DFT results

Crystal; Symmetry; Case; Method; Shortest Cu–N bond length, q = +4 [Å]; Displacement of Cu from the lattice site in charge state +4 [Å]; Shortest Cu–N bond length, q = +3 [Å]; Displacement of Cu from the lattice site in charge state +3 [Å]; Shortest Cu–N bond length, q = -1 [Å]; Displacement of Cu from the lattice site in charge state -1 [Å]
Al₃N₄Y; Cm; copper replacing aluminum (Cu_Al), ordered compound, not a random alloy, Wyckoff site 2a, 4 × N at d_avg = 1.96 Å; r2SCAN meta-GGA; 1.85; 0.76; 1.86; 0.64; 1.94; 0.54